Calculated properties

Mg-doped wurtzite AlN with 6.25% cation substitution and compensating N vacancies on 2.08% of N sites, zero stress, single Al45Mg3N47 SQS, monodomain state | HSE06 hybrid DFT (remark: not checked against measurements) | stiffness tensor element c11: 370 GPa | stiffness tensor element c12: 134 GPa | stiffness tensor element c13: 107 GPa | stiffness tensor element c33: 336 GPa | stiffness tensor element c44: 111 GPa